When AlCu3Pt4(100) surface (C2/m) (7.9 Å thin film) is calculated with r2SCAN, the WF is 5.0 eV.

We ran r2SCAN+rVV10 on F6NiPd(10-10) surface (R-3) (7.1 Å thin film) and found that its WF is 7.7 eV.

When Mo2RhV3(110) surface (P4/mmm) (8.6 Å thin film) is calculated with HSE06, the WF is 4.7 eV.

When a (001) film of Mo2Nb2Zr (roughly 9 angstroms thick, using the ordered phase's crystallographic axes, outermost molybdenum atoms replaced by chromium) is calculated with r2SCAN (remark: doubtful), the WF is 4.2 eV.